* Si-terminated bare CoSi2(111) surface (outermost trilayer Si-Co-Si), C atom (in C2CoNO3; bonded to O and Co; one of 2 alike) of reacted Co(CO)3(NO) (split into C2CoNO3 (on Co and Si) and CO (on Co)), adsorbed at a surface density of 0.91 × 10¹⁴ per cm²: r²SCAN+rVV10 (remark: other products may be lower) interatomic distance between bonded C and O atoms 1.14 angstrom, interatomic distance between bonded C and Co atoms 1.76 angstrom, height h above the top non-H atom of the adsorbate-free slab 2.5 angstrom
* amorphous In-Ga-Zn-O (In:Ga:Zn = 2:3:1), O atom (bonded to 3 In at 2.05 to 2.13 Å), no defects, quench #2: HSE06 on r²SCAN geometries (remark: such values missed their lab check; a learned potential made the glass) C_Q(¹⁷O) -4.24 MHz
* gas-phase reaction CH3CH2OH + Si(OCH3)(OSiH3)3 → CH3OH + Si(OSiH3)3(OCH2CH3), second reactant: a molecular model of a methoxy group; surface modeled: silica: ωB97X-D3(BJ) ΔS of reaction at 1 bar and 298 K -20.2 J/(mol K), zero-point energy correction to the reaction enthalpy 0.6 kJ/mol
* amorphous In-Ga-Zn-O (In:Ga:Zn = 3:1:2), O atom (bonded to 3 In and 1 Zn; 3.72 Å from the defect) at interstitial H (charge +1; as a hydroxyl; nearest metals Zn at 2.4 Å, In at 2.5 Å, In at 2.7 Å, Ga at 3.0 Å and In at 3.0 Å): r2SCAN meta-GGA (remark: not checked against measurements; a learned potential made the glass; without the cell's charged background, about 0.2 eV higher per unit of positive charge; with the core hole its sign may differ) initial-state O 1s core-level shift (CLS) from the mean O binding energy in the defect-free film -0.10 eV, initial-state O 1s core-level binding energy shift relative to the same atom in the defect-free structure 0.13 eV
* H_i near the Al2O3/Al0.25Ga0.75N(0001) interface, 1.4 Å into the amorphous Al2O3 from interface 1, the Ga face, (0001), of Al0.25Ga0.75N against Al2O3, bonded to 1 H at charge +1, bonded to 1 Al + 1 Ga at charge -1, Fermi level at the VBM of Al0.25Ga0.75N, against H2 molecules: r2SCAN meta-GGA (remark: one site in one model; its depth differs with its charge; not checked against measurements) E_f (q = -1) 3.47 eV
* wurtzite GaN containing 16.7 at.% neodymium relative to total cations, unstressed single-domain crystal, disorder represented by a single Ga40Nd8N48 quasirandom cell: r2SCAN meta-GGA (remark: not checked against measurements) e33 piezoelectric coefficient 0.96 C/m2, e31 piezoelectric coefficient -0.50 C/m2, e15 piezoelectric coefficient -0.37 C/m2, e31,f -0.85 C/m2
* diamond cubic Si [#227], indium substitutional neighboring a nitrogen substitutional, charge 0, atom: N with 3 Si at 1.91 to 1.92 Å and 1 In at 2.51 Å, part of the defect: r²SCAN ΔSCF (remark: such values missed their lab check; one k-point can split like atoms by about 0.3 eV) ΔE_B(N 1s) relative to N_Si (q = -1) 1.20 eV, initial-state contribution to the N 1s core-level shift relative to substitutional N on the Si site in charge state -1 1.36 eV, N 1s XPS shift due to final-state effects (referenced to nitrogen substituting for silicon in the -1 charge state) -0.16 eV
* OH-covered SiO2 (101) surface (α-cristobalite model) with 4.9 (Si-O)3Si-OH groups per nm², etch step (*NH)2(*O)SiF + HF(g) → (*NH)(*O)SiF2···*NH2 (HF adding across the Si-N back bond; NH in place of two of the site's O neighbours), surface unit cell of 1.63 nm²: HSE06-D3(BJ)//r²SCAN+rVV10 (remark: r2SCAN+rVV10 missed its lab check on barriers; a lower path may exist) intrinsic activation energy (relative to the adsorbed reactant) 0.96 eV, transition-state energy relative to the separated reactants 0.43 eV, reverse barrier 0.72 eV
* amorphous In-Ga-Zn-O (In:Ga:Zn = 2:1:1), O atom (bonded to 1 In, 2 Ga and 1 Zn; 3.93 Å from the defect) at interstitial H (charge -1; as a hydroxyl; nearest metals Ga at 2.4 Å, In at 2.7 Å, In at 2.9 Å, Zn at 2.9 Å and In at 3.1 Å): LAK on r²SCAN geometries (remark: such values missed their lab check; a learned potential made the glass; the structure isn't a minimum in HSE06; it may ionize in a larger cell; metals trap two of the electrons, and in HSE06 such forms are almost never as stable as charge +1; includes a lasting rearrangement of the glass; the sign means little, as η is near 1) C_Q(¹⁷O) -4.17 MHz
* gas-phase dissociation HNEt2 → CH3CH2NHCH2 + CH3, parent molecule: diethylamine: B2GP-PLYP-D3(BJ)//ωB97X-D3(BJ) (remark: not checked against measurements) D_0 3.35 eV
* Si(001)-supported HfO2/SiO2 containing Al dopants, mean line of the regular Hf atoms inside the amorphous HfO2 in a stack: HSE06 ΔSCF (remark: one small model of the interface) difference of the Hf 4f binding energy from that of gaseous HfF4 (the solid's counted from the valence band maximum of Si, and the gas's from the vacuum level) -7.98 eV
* gas-phase reaction GaH2(NMe2) → GaH2 + NMe2: ωB97M-V//PBE0-D3(BJ) (remark: not checked against measurements) bond dissociation enthalpy, ΔH_298 334.8 kJ/mol, ΔG_r at 298 K and 1 bar 281 kJ/mol, ΔG_r at 500 K and 1 bar 245 kJ/mol, ΔG_r at 700 K and 1 bar 211 kJ/mol